- I in place of one Ir atom 2.2 Å below the stepped Ir(211) surface: rev-vdW-DF2 (remark: metastable, as a structure with a displaced host atom lies over 1 eV lower) signed vertical distance of I above the clean slab's top atoms -1.95 Å, off-site displacement of I 0.31 Å, shortest d(I–Ir) 2.59 Å, atoms-in-molecules (AIM) charge of iodine 0.62 e, maximum atomic displacement d_max in the host 0.20 Å